Relaxed structures from a DFT study of the recoil ejection of OSiF3 from the surface of α-cristobalite SiO2(101) with 4.9 F per nm², then modified (O replaced by 2 F: 3.7 per nm²)

They can include metastable forms, forms that only their symmetry keeps from distorting, and reference structures, such as a clean host or a free molecule. Many lattices were held, and may come from another functional. Learned potentials proposed many of the starting structures, and made any amorphous part.

A slab (20 F, 8 H, 50 O and 32 Si atoms), relaxed in r2SCAN with the first 40 atoms held:
110
Lattice="12.8567 0 0 -2.0524 12.6918 0 0 0 23" pbc="T T F"
H 7.08 2.814 2
H 3.353 5.987 2
H -0.375 9.16 2
H 8.755 12.333 2
H 1.73 0.184 2.474
H 10.859 3.357 2.474
H 7.132 6.53 2.474
H 3.405 9.703 2.474
O 5.86 1.102 3.332
O 2.133 4.275 3.332
O 11.262 7.448 3.332
O 7.535 10.621 3.332
Si 6.589 2.542 3.355
Si 2.862 5.715 3.355
Si -0.866 8.888 3.355
Si 8.264 12.061 3.355
Si 2.254 0.295 3.843
O 9.267 0.518 3.773
Si 11.383 3.467 3.843
O 5.539 3.691 3.773
Si 7.656 6.64 3.843
O 1.812 6.864 3.773
Si 3.929 9.813 3.843
O 10.941 10.037 3.773
O 0 2.816 3.898
O 9.129 5.989 3.898
O 5.402 9.162 3.898
O 1.675 12.335 3.898
Si 5.232 0.017 4.345
O 2.383 1.84 4.29
Si 1.505 3.19 4.345
O 11.512 5.013 4.29
Si 10.634 6.363 4.345
O 7.785 8.186 4.29
Si 6.907 9.536 4.345
O 4.058 11.358 4.29
O 7.806 2.577 4.414
O 4.078 5.75 4.414
O 0.351 8.923 4.414
O 9.481 12.096 4.414
Si 5.378 4.894 4.846
Si 1.649 8.068 4.845
Si 10.777 11.235 4.85
Si 9.105 1.718 4.85
O 10.405 2.675 4.862
O 6.681 5.849 4.865
O 2.956 9.018 4.865
O -0.774 12.189 4.864
O 10.68 7 5.838
O 6.927 10.14 5.841
O 5.235 0.591 5.858
O 1.529 3.779 5.861
O 8.92 1.133 6.343
O 5.205 4.325 6.346
O 1.455 7.504 6.345
O 10.573 10.642 6.337
Si 4.585 0.431 7.323
O -0.002 2.22 7.332
Si 0.748 3.647 7.265
F -0.371 4.77 7.295
Si 9.95 6.881 7.262
F 8.76 7.933 7.288
Si 6.329 10.039 7.325
F 3.425 1.502 7.448
O 9.311 5.415 7.405
F 5.078 11.018 7.403
O 1.862 11.668 7.506
O 5.814 8.558 7.647
Si 5.8 4.484 7.832
O 3.601 7.138 7.839
Si 2.088 7.668 7.814
Si 11.092 10.877 7.849
Si 9.425 1.349 7.863
O 7.269 3.838 7.96
O -0.312 10.215 8.045
O 10.855 0.633 8.092
O 9.675 2.919 8.177
O -1.609 12.454 8.162
O 5.9 6.019 8.3
O 2.06 9.185 8.335
O 5.69 0.751 8.435
Si 12.388 1.066 8.352
Si 8.78 4.236 8.355
O 7.416 10.564 8.374
O 1.715 3.86 8.523
O 10.925 7.245 8.482
Si 5.069 7.385 8.451
Si 1.21 10.542 8.46
F 4.846 3.669 8.783
F 1.222 6.752 8.77
O 8.323 0.733 8.851
O 10.023 10.208 8.858
Si 6.868 0.574 9.5
Si 8.543 10.283 9.477
F 12.57 1.609 9.824
F 8.858 4.744 9.848
F 1.263 11.061 9.948
Si 2.205 3.838 10.048
Si 11.381 7.097 10.012
F 4.968 7.786 9.97
F 8.214 8.923 10.19
F 4.722 11.845 10.174
F 3.143 5.073 10.318
F -0.868 5.673 10.255
F -0.431 8.222 10.348
F 2.965 2.5 10.355
F 8.497 11.435 10.548
F 6.702 1.662 10.624
F 10.179 7.266 11.004
F 1.014 3.934 11.063

A slab (20 F, 8 H, 50 O and 32 Si atoms), relaxed in PBEsol with the first 40 atoms held:
110
Lattice="12.8567 0 0 -2.0524 12.6918 0 0 0 23.1" pbc="T T F"
H 7.08 2.814 2
H 3.353 5.987 2
H -0.375 9.16 2
H 8.755 12.333 2
H 1.73 0.184 2.474
H 10.859 3.357 2.474
H 7.132 6.53 2.474
H 3.405 9.703 2.474
O 5.86 1.102 3.332
O 2.133 4.275 3.332
O 11.262 7.448 3.332
O 7.535 10.621 3.332
Si 6.589 2.542 3.355
Si 2.862 5.715 3.355
Si -0.866 8.888 3.355
Si 8.264 12.061 3.355
Si 2.254 0.295 3.843
O 9.267 0.518 3.774
Si 11.383 3.467 3.843
O 5.539 3.691 3.774
Si 7.656 6.64 3.843
O 1.812 6.864 3.774
Si 3.929 9.813 3.843
O 10.941 10.037 3.774
O 0 2.816 3.898
O 9.129 5.989 3.898
O 5.402 9.162 3.898
O 1.675 12.335 3.898
Si 5.232 0.017 4.345
O 2.383 1.84 4.29
Si 1.505 3.19 4.345
O 11.512 5.013 4.29
Si 10.634 6.363 4.345
O 7.785 8.186 4.29
Si 6.907 9.536 4.345
O 4.058 11.358 4.29
O 7.806 2.577 4.414
O 4.078 5.75 4.414
O 0.351 8.923 4.414
O 9.481 12.096 4.414
Si 9.106 1.715 4.862
O 10.412 2.677 4.885
Si 5.38 4.893 4.858
O 6.689 5.851 4.888
Si 1.651 8.066 4.857
O 2.964 9.02 4.889
Si 10.78 11.235 4.862
O -0.766 12.191 4.887
O 10.683 7.001 5.848
O 6.936 10.152 5.846
O 5.25 0.595 5.865
O 1.534 3.788 5.867
O 8.905 1.119 6.357
O 5.19 4.314 6.361
O 1.446 7.488 6.357
O 10.562 10.641 6.357
Si 4.583 0.427 7.33
O -0.006 2.222 7.345
Si 0.75 3.655 7.278
F -0.373 4.785 7.311
Si 9.951 6.883 7.28
F 8.763 7.951 7.312
Si 6.328 10.045 7.334
F 3.415 1.502 7.443
O 9.297 5.415 7.422
F 5.065 11.019 7.41
O 1.859 11.657 7.503
O 5.82 8.551 7.645
O 3.607 7.108 7.849
Si 2.09 7.66 7.83
Si 9.421 1.34 7.882
Si 5.799 4.478 7.85
Si 11.091 10.883 7.875
O 7.265 3.802 7.968
O 10.855 0.606 8.102
O -0.314 10.194 8.06
O 9.692 2.914 8.201
O -1.58 12.464 8.198
O 5.929 6.018 8.326
Si 12.386 1.069 8.378
Si 8.773 4.227 8.379
O 2.083 9.184 8.356
O 7.409 10.589 8.392
O 5.677 0.749 8.461
O 1.734 3.873 8.533
O 10.946 7.249 8.495
Si 5.076 7.383 8.47
Si 1.213 10.538 8.479
F 4.836 3.67 8.812
F 1.218 6.751 8.797
O 8.323 0.721 8.884
O 10.022 10.214 8.897
Si 6.858 0.563 9.535
Si 8.53 10.291 9.51
F 12.546 1.62 9.859
F 8.84 4.73 9.882
Si 11.379 7.096 10.041
F 4.972 7.806 9.992
F 1.271 11.065 9.973
Si 2.2 3.829 10.075
F 8.183 8.923 10.221
F 4.707 11.829 10.217
F -0.868 5.664 10.289
F 2.952 2.476 10.385
F 3.141 5.065 10.376
F -0.434 8.224 10.408
F 8.482 11.436 10.604
F 6.688 1.656 10.667
F 10.154 7.264 11.02
F 0.987 3.918 11.079

A slab (20 F, 8 H, 50 O and 32 Si atoms), relaxed in RPBE with the first 40 atoms held:
110
Lattice="12.8567 0 0 -2.0524 12.6918 0 0 0 23.1" pbc="T T F"
H 7.08 2.814 2
H 3.353 5.987 2
H -0.375 9.16 2
H 8.755 12.333 2
H 1.73 0.184 2.474
H 10.859 3.357 2.474
H 7.132 6.53 2.474
H 3.405 9.703 2.474
O 5.86 1.102 3.332
O 2.133 4.275 3.332
O 11.262 7.448 3.332
O 7.535 10.621 3.332
Si 6.589 2.542 3.355
Si 2.862 5.715 3.355
Si -0.866 8.888 3.355
Si 8.264 12.061 3.355
Si 2.254 0.295 3.843
O 9.267 0.518 3.774
Si 11.383 3.467 3.843
O 5.539 3.691 3.774
Si 7.656 6.64 3.843
O 1.812 6.864 3.774
Si 3.929 9.813 3.843
O 10.941 10.037 3.774
O 0 2.816 3.898
O 9.129 5.989 3.898
O 5.402 9.162 3.898
O 1.675 12.335 3.898
Si 5.232 0.017 4.345
O 2.383 1.84 4.29
Si 1.505 3.19 4.345
O 11.512 5.013 4.29
Si 10.634 6.363 4.345
O 7.785 8.186 4.29
Si 6.907 9.536 4.345
O 4.058 11.358 4.29
O 7.806 2.577 4.414
O 4.078 5.75 4.414
O 0.351 8.923 4.414
O 9.481 12.096 4.414
Si 9.105 1.712 4.884
O 10.418 2.676 4.904
Si 5.38 4.89 4.876
O 6.695 5.851 4.907
Si 1.653 8.063 4.876
O 2.97 9.022 4.907
Si 10.78 11.23 4.887
O -0.761 12.192 4.906
O 5.25 0.588 5.886
O 1.547 3.755 5.903
O 10.704 6.963 5.885
O 6.946 10.145 5.863
O 8.885 1.134 6.398
O 5.176 4.322 6.394
O 1.446 7.495 6.394
O 10.564 10.651 6.404
Si 0.793 3.636 7.347
Si 9.993 6.86 7.344
F 8.799 7.938 7.35
Si 4.579 0.423 7.363
O 0.009 2.213 7.449
F -0.322 4.79 7.373
Si 6.326 10.025 7.357
F 5.039 10.987 7.412
F 3.409 1.513 7.466
O 9.327 5.395 7.527
O 1.834 11.652 7.541
O 5.83 8.52 7.673
Si 9.406 1.329 7.939
Si 5.79 4.469 7.896
O 3.605 7.091 7.914
Si 2.087 7.661 7.884
Si 11.078 10.873 7.946
O 7.261 3.784 7.995
O 10.846 0.579 8.132
O -0.324 10.17 8.145
O 9.697 2.898 8.306
O -1.575 12.453 8.303
O 5.933 6.002 8.417
O 2.097 9.187 8.433
O 7.389 10.579 8.443
O 5.664 0.73 8.524
Si 12.37 1.054 8.474
Si 8.76 4.21 8.473
Si 5.079 7.378 8.542
O 1.772 3.851 8.629
O 10.966 7.236 8.595
Si 1.21 10.542 8.555
F 4.824 3.655 8.864
F 1.206 6.755 8.86
O 8.307 0.709 8.957
O 9.995 10.207 8.975
Si 6.838 0.563 9.624
Si 8.494 10.296 9.594
F 12.467 1.579 9.981
F 8.759 4.688 9.999
F 4.98 7.831 10.07
F 1.29 11.087 10.056
Si 2.176 3.765 10.203
Si 11.321 7.065 10.175
F 8.125 8.933 10.331
F 4.694 11.829 10.338
F 11.91 5.615 10.442
F 2.927 2.394 10.517
F 3.111 4.999 10.589
F -0.49 8.183 10.616
F 8.442 11.455 10.689
F 6.658 1.678 10.753
F 10.052 7.226 11.118
F 0.919 3.823 11.174
